{"compound": "MgRh2Sb (magnesium rhodium antimonide)", "space_group": "I4/mmm, No. 139", "method": "r²SCAN", "Im ε_inter at ħω = 0.5 eV": 16, "Im ε_inter at ħω = 0.75 eV": 21, "Im ε_inter at ħω = 1 eV": 20, "Im ε_inter at ħω = 1.25 eV": 16, "Im ε_inter at ħω = 1.5 eV": 12, "Im ε_inter at ħω = 2 eV": 14}